First-principles data

Crystal	Space group	Case	Theory	Remark	Result
Cu3Ge	P63/mmc	(10-10) surface, 13.6 Å film	vdW-DF2	-	average DOS within approximately ±0.2 eV of the Fermi level 0.330 states/eV per atom
Pb3CdSnS5	R3m	(11-20) surface, 4.1 Å film	PBEsol	-	IP 5.01 eV
InAl5P3Sb3	P3m1	neutral P-on-Al antisite (site 4 of 5), 48-atom cell	HSE06	-	calculated gap between the highest occupied and lowest unoccupied levels 0.000 eV
Ca2MnSbO6	C2/m	neutral O vacancy (3-fold site), 40-atom cell, from the pure elements	r²SCAN+rVV10	not the ground state	ΔE_f 3.75 eV